First-principles data

Compound	System	Theory	Remark	Result
a-SiO2 (4.1 OH/nm²)	reaction O-H* + MoOF4 → O-MoOF3* + HF at a full inhibitor layer of acetic acid (bound by AcOH + OH* → C2H3O2* + H2O; 3.4 per nm²), less one molecule per cell,, slab cell with a surface area of 1.45 nm²	HSE06-D3(BJ)//r2SCAN+rVV10	not checked against measurements; one patch of a glass that a learned potential made; the slab has a lower form	transition-state energy referenced to the reactants at infinite separation 0.07 eV; activation barrier from the adsorbed state 1.06 eV; increase in TS energy caused by the inhibitor, relative to the uninhibited surface, each at its best site 0.58 eV; ΔE_rxn (separated reactants → adsorbed products) -0.82 eV; ΔE_rxn (separated reactants → separated products) -0.18 eV
model Ru native oxide: disordered RuO2 overlayer on Ru(0001), 3.8 OH per nm²	reaction [C2H3O2]* + Ru(tmm)(CO)3 → [C2H3O2]Ru(tmm)(CO)2* + CO (Ru(tmm)(CO)3 = tricarbonyl(trimethylenemethane)ruthenium) at a full inhibitor layer of acetic acid (bound by AcOH + OH* → C2H3O2* + H2O; 3.8 per nm²), less one molecule per cell,, slab cell with a surface area of 1.57 nm²	rev-vdW-DF2//r2SCAN+rVV10	not checked against measurements; an unconfirmed saddle; its electronic state is in doubt; one patch of a glass that a learned potential made; the reference layer relaxed to a lower form	transition-state energy referenced to the reactants at infinite separation 1.55 eV; activation barrier from the adsorbed state 2.16 eV
bare ruthenium(0001)	reaction HfI4 → HfI3* + I* at a full inhibitor layer of acetic acid (bound by AcOH → C2H3O2* + ½ H2; 7.6 per nm²), less one molecule per cell,, slab cell with a surface area of 1.57 nm²	optB88-vdW//r2SCAN+rVV10	not checked against measurements; from a constrained structure, not a true saddle; the top may be a constrained point on the way into the layer	transition-state energy referenced to the reactants at infinite separation 0.15 eV; increase in TS energy caused by the inhibitor, relative to the uninhibited surface, each at its best site 4.78 eV
bare tungsten(110)	reaction Hf(NMe2)4 → C8H23HfN4* + H* (by C-H scission; Hf(NMe2)4 = tetrakis(dimethylamido)hafnium) at a full inhibitor layer of pyrrole (bound by pyrrole → C4H4N* + ½ H2; 4.7 per nm²), slab cell with a surface area of 1.48 nm²	r2SCAN+rVV10	not checked against measurements; an unconfirmed saddle	transition-state energy referenced to the reactants at infinite separation 1.04 eV; activation barrier from the adsorbed state 2.15 eV; increase in TS energy caused by the inhibitor, relative to the uninhibited surface, each at its best site 4.66 eV
bare TiN(100) surface	reaction [C2H6N]* + Ru(EtCp)(dmpd) → dmpd* + [C2H6N]Ru(EtCp)* (Ru(EtCp)(dmpd) = (2,4-dimethylpentadienyl)(ethylcyclopentadienyl)ruthenium) at a full inhibitor layer of bis(dimethylamino)dimethylsilane (bound by SiMe2(NMe2)2 → SiC4H12N* + C2H6N*; 1.1 per nm²), less one molecule per cell,, slab cell with a surface area of 1.78 nm²	r2SCAN+rVV10	not checked against measurements; a structure isn't fully relaxed; from a constrained structure, not a true saddle; its electronic state is in doubt	transition-state energy referenced to the reactants at infinite separation 2.71 eV; activation barrier from the adsorbed state 3.93 eV
a-HfO2 (6.7 OH/nm²)	reaction O-H* + Ru(tmm)(CO)3 → O-Ru(CO)3(tmm·H)* (Ru(tmm)(CO)3 = tricarbonyl(trimethylenemethane)ruthenium) at a full inhibitor layer of acetic acid (bound by AcOH + OH* → C2H3O2* + H2O; 6.7 per nm²), less one molecule per cell,, slab cell with a surface area of 1.19 nm²	HSE06-D3(BJ)//r2SCAN+rVV10	not checked against measurements; a surface atom is drawn up, over an unknown barrier; an unconfirmed saddle; one patch of a glass that a learned potential made	transition-state energy referenced to the reactants at infinite separation 1.21 eV; activation barrier from the adsorbed state 1.77 eV; increase in TS energy caused by the inhibitor, relative to the uninhibited surface, each at its best site 0.82 eV
a-Al2O3 (7.2 OH/nm²)	reaction O-[C4H12NSi]* + Hf(NMe2)4 → O-Hf(NMe2)3* + [C4H12NSi]NMe2 (Hf(NMe2)4 = tetrakis(dimethylamido)hafnium) at a full inhibitor layer of bis(dimethylamino)dimethylsilane (bound by SiMe2(NMe2)2 + H* → SiC4H12N* + C2H7N; 1.8 per nm²), slab cell with a surface area of 1.11 nm²	HSE06-D3(BJ)//r2SCAN+rVV10	not checked against measurements; from a constrained structure, not a true saddle; one patch of a glass that a learned potential made; the slab has a lower form	transition-state energy referenced to the reactants at infinite separation 1.58 eV; activation barrier from the adsorbed state 2.26 eV
bare Cu(111)	reaction Ru(EtCp)2 → C14H17Ru* + H* (by C-H scission; Ru(EtCp)2 = bis(ethylcyclopentadienyl)ruthenium) at a full inhibitor layer of acetylacetone (enol) (bound by Hacac → C5H7O2* + ½ H2; 2.7 per nm²), less one molecule per cell,, 1.48 nm² cell	optB88-vdW//r2SCAN+rVV10	not checked against measurements; the inhibitors move aside, over an unknown barrier	transition-state energy referenced to the reactants at infinite separation 0.93 eV; activation barrier from the adsorbed state 2.05 eV; increase in TS energy caused by the inhibitor, relative to the uninhibited surface, each at its best site 0.76 eV; ΔE_rxn (separated reactants → adsorbed products) 0.41 eV
bare molybdenum(110)	reaction [C6H5N]H* + MoCp2H2 → [C6H5N]MoH(C5H5)2* + H2 (MoCp2H2 = bis(cyclopentadienyl)dihydridomolybdenum) at a full inhibitor layer of aniline (bound by aniline → C6H6N* + ½ H2; 2.6 per nm²), slab cell with a surface area of 1.54 nm²	rev-vdW-DF2//r2SCAN+rVV10	not checked against measurements; from a constrained structure, not a true saddle	transition-state energy referenced to the reactants at infinite separation 2.72 eV; activation barrier from the adsorbed state 3.40 eV
β-Si3N4(0001) with 6.0 OH/nm² and 6.0 NH/nm²	reaction N-H* + MoOF4 → N-MoOF3* + HF, slab cell with a surface area of 1.50 nm²	optB88-vdW//r2SCAN+rVV10	r2SCAN+rVV10 missed its lab check on barriers; a lower path may exist; the slab has a lower form	transition-state energy referenced to the reactants at infinite separation 1.23 eV
hydroxylated monoclinic ZrO2(-111) with 4.5 bridging OH nm⁻²	reaction O-H* + Hf(NMe2)4 → O-Hf(NMe2)3* + HNMe2 (Hf(NMe2)4 = tetrakis(dimethylamido)hafnium) at a full inhibitor layer of butanal (bound by butanal + H* → C4H9O*; 3.0 per nm²), slab cell with a surface area of 1.33 nm²	HSE06-D3(BJ)//r2SCAN+rVV10	not checked against measurements; an unconfirmed saddle	transition-state energy referenced to the reactants at infinite separation 0.36 eV; activation barrier from the adsorbed state 1.21 eV; increase in TS energy caused by the inhibitor, relative to the uninhibited surface, each at its best site 3.06 eV
a-Na2Si2O5	reaction Na-O + H2O → Na-OH + H-O of one molecule with one Na-O bond, lowest value found among bonds of this type	r2SCAN+rVV10	barely checked against measurements; a learned potential made the glass; probably about 0.2 eV too low, to judge by coupled cluster on molecules; the search is unsure in glasses with a metal; not counting bonds whose product is barely a minimum; includes a lasting rearrangement of the glass	transition-state energy relative to the gas-phase molecule and pristine glass -0.72 eV